Cr3Si-type Mo3Os was studied in r²SCAN, where its mean Bader basin volume (Mo) equals 14.1 Å³ and its mean Bader basin volume (Os) equals 19.1 Å³. Within r²SCAN, Sc2Ga2Al in Fdd2 is found to have a mean Bader basin volume (Sc) of 12.5 Å³, a mean Bader basin volume (Ga) of 25.4 Å³ and a mean Bader basin volume (Al) of 17.2 Å³. Zr2I3Br3 in P-62m was studied in r2SCAN+rVV10, where its mean Bader basin volume (Zr) equals 14.6 Å³, its mean Bader basin volume (I) equals 45.5 Å³ and its mean Bader basin volume (Br) equals 38.2 Å³. Within r²SCAN, monoclinic O7PSr2V in Cm, No. 8 is found to have a mean Bader basin volume (Sr) of 18.0 Å³, a mean Bader basin volume (V) of 7.7 Å³, a mean Bader basin volume (P) of 2.9 Å³ and a mean Bader basin volume (O) of 17.8 Å³. tetragonal As2CeGdO2Zn2 in P4mm, No. 99 was studied in r²SCAN, where its mean Bader basin volume (Ce) equals 18.8 Å³, its mean Bader basin volume (Gd) equals 16.2 Å³, its mean Bader basin volume (Zn) equals 14.0 Å³, its mean Bader basin volume (As) equals 27.9 Å³ and its mean Bader basin volume (O) equals 12.9 Å³. trigonal Cl2HN3Sr6 in P-3m1, No. 164 was studied in r²SCAN, where its mean Bader basin volume (Sr) equals 19.4 Å³, its mean Bader basin volume (N) equals 22.3 Å³, its mean Bader basin volume (H) equals 17.6 Å³ and its mean Bader basin volume (Cl) equals 31.3 Å³. Within r²SCAN, tetragonal intermetallic BaMg4Ag2 in P42/mnm, No. 136 is found to have a mean Bader basin volume (Ba) of 29.3 Å³, a mean Bader basin volume (Mg) of 12.3 Å³ and a mean Bader basin volume (Ag) of 48.0 Å³. Within r²SCAN, monoclinic V2RuGe (vanadium ruthenium germanide) in P21/m, No. 11 is found to have a mean Bader basin volume (V) of 10.5 Å³, a mean Bader basin volume (Ru) of 17.2 Å³ and a mean Bader basin volume (Ge) of 15.0 Å³. Within r²SCAN, orthorhombic intermetallic ZrAuZnGa in Pmmm, No. 47 is found to have a mean Bader basin volume (Zr) of 14.2 Å³, a mean Bader basin volume (Au) of 23.0 Å³, a mean Bader basin volume (Zn) of 14.7 Å³ and a mean Bader basin volume (Ga) of 17.2 Å³. Within r2SCAN+rVV10, triclinic C6H16N2O7P2Zn in P-1, No. 2 is found to have a mean Bader basin volume (N) of 8.6 Å³, a mean Bader basin volume (H) of 4.7 Å³, a mean Bader basin volume (Zn) of 10.7 Å³, a mean Bader basin volume (C) of 8.4 Å³, a mean Bader basin volume (P) of 3.4 Å³ and a mean Bader basin volume (O) of 17.1 Å³. Within r2SCAN+rVV10, monoclinic C2H4N2O2 in P21/c, No. 14 is found to have a mean Bader basin volume (C) of 9.4 Å³, a mean Bader basin volume (H) of 4.0 Å³, a mean Bader basin volume (O) of 15.2 Å³ and a mean Bader basin volume (N) of 11.1 Å³. Within r2SCAN+U, Rb2LiPuF6 in Fm-3m is found to have a mean Bader basin volume (Rb) of 24.6 Å³, a mean Bader basin volume (Li) of 3.1 Å³, a mean Bader basin volume (Pu) of 18.0 Å³ and a mean Bader basin volume (F) of 15.7 Å³. Within r2SCAN+rVV10, C20H16Cl2N4O8Pt in P-1 is found to have a mean Bader basin volume (N) of 11.7 Å³, a mean Bader basin volume (H) of 5.4 Å³, a mean Bader basin volume (Pt) of 24.8 Å³, a mean Bader basin volume (C) of 10.1 Å³, a mean Bader basin volume (O) of 16.6 Å³ and a mean Bader basin volume (Cl) of 5.4 Å³. Within r²SCAN, tetragonal intermetallic Y4MgAg5 in P4/mmm, No. 123 is found to have a mean Bader basin volume (Y) of 17.0 Å³, a mean Bader basin volume (Mg) of 7.4 Å³ and a mean Bader basin volume (Ag) of 30.5 Å³. HfZrAg4 in P4/mmm was studied in r²SCAN, where its mean Bader basin volume (Hf) equals 15.2 Å³, its mean Bader basin volume (Zr) equals 15.6 Å³ and its mean Bader basin volume (Ag) equals 20.3 Å³. tetragonal intermetallic Sr2Ag4Ga3Al in P-4m2, No. 115 was studied in r²SCAN, where its mean Bader basin volume (Sr) equals 19.6 Å³, its mean Bader basin volume (Ag) equals 25.4 Å³, its mean Bader basin volume (Ga) equals 20.6 Å³ and its mean Bader basin volume (Al) equals 15.6 Å³.